Computed values

compound & method & Al-C bond length in the transition state (breaking bond) [Å] & transition-state imaginary-mode wavenumber with immobile slab atoms, sign dropped [1/cm] & zero-point energy contribution to the forward activation barrier [eV] \\
\hline
reaction Al(CH3)(Cp)* → Al(CH3)* + (Cp)* on Al-terminated Ni2Al3(10-11) & rev-vdW-DF2 & 3.07 & 26 & 0.00 \\